First-principles data

AlAuSe4Si in I-4
functional: r²SCAN
orientationally averaged effective hole mass (harmonic average): 0.996 m_e
Hill shear modulus: 22.32 GPa
Hill Young's modulus EH: 57.08 GPa
elastic constant C11: 61.89 GPa
elastic constant C12: 28.97 GPa

Sn2SSe3 in Pmm2
functional: HSE
remark: doubtful: it includes the strain energy of another functional's geometry
formation energy per atom: -0.10 eV per atom